Simulation summary

HSE06 run on CaSiN2 (I-42d), (110) surface, 3.7 Å film finished: surface formation energy = 1.56 J/m2
HSE12s run on rhombohedral Co1 Ni1 Si3 Ta1(112̄0) surface (R3m, no. 160), t_film = 5.8 Å (remark: doubtful: it includes the strain energy of another functional's geometry) finished: surface formation energy = 2.16 J/m2